Computed values

## Cu2CoAl3 [P4/mmm, tetragonal]
PET-OMat-S (machine-learned potential) results
formation energy: -0.3 eV atom⁻¹

## KAuCdSe2 [P2/c, monoclinic]
AM05 results
remark: doubtful: it includes the strain energy of another functional's geometry
formation energy: -0.6 eV atom⁻¹

## AgSe2O5 [C2/c, monoclinic]
r2SCAN+D4 results
remark: doubtful: it includes the strain energy of another functional's geometry
formation energy: -0.7 eV atom⁻¹

## MgScRhPt [F-43m]
vdW-DF-C09 results
formation energy: -1.0 eV atom⁻¹